Simulation summary

Ba8Ta7O24 in P3m1 / DFT-r2SCAN / occupation n_5p per Ba atom: 5.9 / occupied Ba 5p band centre relative to EF: -14.03 eV / occupation n_5d per Ta atom: 2.5 / occupied Ta 5d band centre relative to EF: -6.46 eV / occupation n_2p per O atom: 5.0 / occupied O 2p band centre relative to EF: -5.65 eV
TaNbSe4 in No. 12 / r²SCAN+rVV10 / occupation n_5d per Ta atom: 3.8 / occupation n_4d per Nb atom: 4.1 / occupation n_4p per Se atom: 4.3 / occupied Se 4p band centre relative to EF: -3.65 eV
Y2W2C3 in No. 12 / DFT-r2SCAN / occupation n_4d per Y atom: 2.0 / occupation n_5d per W atom: 4.7 / occupied W 5d band centre relative to EF: -3.64 eV / occupation n_2p per C atom: 3.3 / occupied C 2p band centre relative to EF: -4.00 eV
KMo2O2Cl6 in C2/m / r²SCAN+U+rVV10 / occupation n_3p per Cl atom: 5.4 / occupied Cl 3p band centre relative to EF: -2.83 eV
LaPd9Cu3 in No. 12 / DFT-r2SCAN / occupation n_5d per La atom: 1.9 / occupied La 5d band centre relative to EF: -2.82 eV / occupation n_4f per La atom: 0.2 / occupied La 4f band centre relative to EF: -1.95 eV / occupation n_4d per Pd atom: 9.4 / occupied Pd 4d band centre relative to EF: -2.40 eV
DyMnO3 in P63cm / r²SCAN+U / occupation n_5d per Dy atom: 1.2 / normalized first moment of the occupied Dy 5d projected density of states about the VBM: -3.26 eV / occupation n_3d per Mn atom: 4.9 / normalized first moment of the occupied Mn 3d projected density of states about the VBM: -3.14 eV / occupation n_2p per O atom: 5.0 / normalized first moment of the occupied O 2p projected density of states about the VBM: -2.67 eV
RhPdZnGa in No. 216 / DFT-r2SCAN / occupation n_4s per Ga atom: 1.2 / occupied Ga 4s band centre relative to EF: -7.81 eV / occupation n_4p per Ga atom: 2.4 / occupied Ga 4p band centre relative to EF: -4.42 eV
Pd6CuZn2 in Fmmm / DFT-r2SCAN / occupation n_4d per Pd atom: 9.5 / occupied Pd 4d band centre relative to EF: -2.48 eV / occupation n_3d per Cu atom: 9.8 / occupied Cu 3d band centre relative to EF: -2.15 eV / occupation n_3d per Zn atom: 10 / occupied Zn 3d band centre relative to EF: -6.99 eV
Tl3Sr2PaSe6 in No. 12 / r²SCAN+rVV10 / occupation n_6s per Tl atom: 1.9 / normalized first moment of the occupied Tl 6s projected density of states about the VBM: -4.23 eV / occupation n_6p per Tl atom: 1.0 / occupation n_6d per Pa atom: 2.8 / occupation n_5f per Pa atom: 1.7 / normalized first moment of the occupied Pa 5f projected density of states about the VBM: -1.14 eV
K2CdCr2O8·2H2O in P-1 / DFT-r2SCAN / occupation n_3p per K atom: 6.0 / normalized first moment of the occupied K 3p projected density of states about the VBM: -10.79 eV / occupation n_4d per Cd atom: 9.9 / normalized first moment of the occupied Cd 4d projected density of states about the VBM: -5.88 eV / occupation n_3d per Cr atom: 3.9 / normalized first moment of the occupied Cr 3d projected density of states about the VBM: -3.44 eV
CrAu6Ga in Fmmm / DFT-r2SCAN / occupation n_4p per Ga atom: 2.5 / occupied Ga 4p band centre relative to EF: -4.30 eV
Sr2Eu2SbAsO in No. 107 / r²SCAN+rVV10 / occupation n_5d per Eu atom: 1.4 / occupied Eu 5d band centre relative to EF: -3.88 eV / occupation n_4f per Eu atom: 6.9 / occupied Eu 4f band centre relative to EF: -0.42 eV / occupation n_5s per Sb atom: 1.6 / occupied Sb 5s band centre relative to EF: -9.47 eV
Co4Pd3 in I4/mmm / DFT-r2SCAN / occupation n_3d per Co atom: 7.7 / occupied Co 3d band centre relative to EF: -2.80 eV / occupation n_4d per Pd atom: 9.3 / occupied Pd 4d band centre relative to EF: -3.21 eV
MnRh4Ga3 in No. 166 / DFT-r2SCAN / occupation n_4p per Ga atom: 2.1 / occupied Ga 4p band centre relative to EF: -4.34 eV
BaCdV2O7 in Pnma / DFT-r2SCAN / occupation n_2p per O atom: 4.9 / normalized first moment of the occupied O 2p projected density of states about the VBM: -1.91 eV
CaPt5Ge2 in No. 71 / DFT-r2SCAN / occupation n_5d per Pt atom: 9.0 / occupied Pt 5d band centre relative to EF: -3.63 eV / occupation n_4s per Ge atom: 1.5 / occupied Ge 4s band centre relative to EF: -9.74 eV / occupation n_4p per Ge atom: 2.9 / occupied Ge 4p band centre relative to EF: -4.81 eV
LaNbPt2Sn2 in Pmn21 / DFT-r2SCAN / occupation n_5d per La atom: 2.3 / normalized first moment of the occupied La 5d projected density of states about the VBM: -2.33 eV / occupation n_4f per La atom: 0.2 / normalized first moment of the occupied La 4f projected density of states about the VBM: -2.22 eV / occupation n_4d per Nb atom: 4.1 / normalized first moment of the occupied Nb 4d projected density of states about the VBM: -2.57 eV
C13H13ClN2O in P-1 / r²SCAN+rVV10 / occupation n_2p per C atom: 2.7 / normalized first moment of the occupied C 2p projected density of states about the VBM: -5.17 eV / occupation n_1s per H atom: 0.6 / normalized first moment of the occupied H 1s projected density of states about the VBM: -6.50 eV / occupation n_2p per O atom: 5.0 / normalized first moment of the occupied O 2p projected density of states about the VBM: -4.46 eV
Y2CoAl4Si2 in No. 139 / DFT-r2SCAN / occupation n_3p per Si atom: 3.0 / occupied Si 3p band centre relative to EF: -2.96 eV
Ba8RhPdAg2 in No. 10 / DFT-r2SCAN / occupation n_4d per Ag atom: 9.9 / occupied Ag 4d band centre relative to EF: -5.19 eV
Nb12RuIn3 in No. 47 / DFT-r2SCAN / occupation n_4d per Nb atom: 4.2 / occupied Nb 4d band centre relative to EF: -1.91 eV / occupation n_4d per Ru atom: 7.1 / occupied Ru 4d band centre relative to EF: -2.70 eV / occupation n_5s per In atom: 1.0 / occupied In 5s band centre relative to EF: -6.56 eV
Ca2RuB10 in Pbam / DFT-r2SCAN / occupation n_4d per Ru atom: 7.1 / occupied Ru 4d band centre relative to EF: -2.14 eV / occupation n_2p per B atom: 2.6 / occupied B 2p band centre relative to EF: -4.08 eV
Fe2CoNi8 in No. 12 / DFT-r2SCAN / occupation n_3d per Fe atom: 6.6 / occupied Fe 3d band centre relative to EF: -3.44 eV / occupation n_3d per Co atom: 7.8 / occupied Co 3d band centre relative to EF: -2.68 eV / occupation n_3d per Ni atom: 8.8 / occupied Ni 3d band centre relative to EF: -2.30 eV
WMo2Te4Se2 in P3m1 / r²SCAN+rVV10 / occupation n_5p per Te atom: 4.1 / normalized first moment of the occupied Te 5p projected density of states about the VBM: -3.22 eV / occupation n_4p per Se atom: 4.2 / normalized first moment of the occupied Se 4p projected density of states about the VBM: -3.79 eV
Co2NiGa4 in No. 139 / DFT-r2SCAN / occupation n_4p per Ga atom: 2.3 / occupied Ga 4p band centre relative to EF: -4.46 eV
Ti3CoIr2 in No. 65 / DFT-r2SCAN / occupation n_3d per Ti atom: 2.9 / occupied Ti 3d band centre relative to EF: -2.86 eV / occupation n_3d per Co atom: 7.7 / occupied Co 3d band centre relative to EF: -2.81 eV / occupation n_5d per Ir atom: 7.9 / occupied Ir 5d band centre relative to EF: -4.04 eV
Na2PaU2S6 in C2/m / r²SCAN+rVV10 / occupation n_3p per S atom: 4.6 / normalized first moment of the occupied S 3p projected density of states about the VBM: -3.76 eV
AuIrS2 in No. 13 / DFT-r2SCAN / occupation n_5d per Au atom: 9.6 / normalized first moment of the occupied Au 5d projected density of states about the VBM: -3.75 eV / occupation n_5d per Ir atom: 7.6 / normalized first moment of the occupied Ir 5d projected density of states about the VBM: -3.19 eV / occupation n_3p per S atom: 4.4 / normalized first moment of the occupied S 3p projected density of states about the VBM: -4.93 eV
CuAu3 in I4/mmm / DFT-r2SCAN / occupation n_3d per Cu atom: 9.8 / occupied Cu 3d band centre relative to EF: -2.33 eV / occupation n_5d per Au atom: 9.8 / occupied Au 5d band centre relative to EF: -4.57 eV
In3GaF6 in No. 225 / DFT-r2SCAN / occupation n_4p per Ga atom: 0.6 / normalized first moment of the occupied Ga 4p projected density of states about the VBM: -5.74 eV / occupation n_2p per F atom: 5.6 / normalized first moment of the occupied F 2p projected density of states about the VBM: -4.40 eV
Bi3O4Br in No. 52 / DFT-r2SCAN / occupation n_4p per Br atom: 5.6 / normalized first moment of the occupied Br 4p projected density of states about the VBM: -1.54 eV
Ag4AsSe3 in No. 9 / DFT-r2SCAN / occupation n_4d per Ag atom: 9.8 / occupied Ag 4d band centre relative to EF: -4.36 eV / occupation n_4s per As atom: 1.8 / occupied As 4s band centre relative to EF: -10.80 eV / occupation n_4p per As atom: 3.1 / occupied As 4p band centre relative to EF: -3.76 eV